DFT results

Al$_{4}$Ru [P$\bar{6}$m2, #187] / HSE / electronic DOS in a window of about ±0.2 eV centered on the Fermi energy 0.339 states/eV per atom
PbCa$_{4}$Te$_{5}$ [I4/mmm, #139] / GGA-PBEsol (remark: doubtful) / mean clamped-ion dielectric constant 10.03 / orientationally averaged refractive index in the long-wavelength limit 3.168
NaCl-type tin selenide, +2.4% uniaxial deformation along [110], cell otherwise fixed / DFT-LDA / wavenumber of the lowest-lying optical phonon at the Brillouin zone centre (negative if imaginary) -29.33 cm^-1
V2Pt [Fmmm] / r2SCAN+SOC / volume per atom 13.9 Å3/atom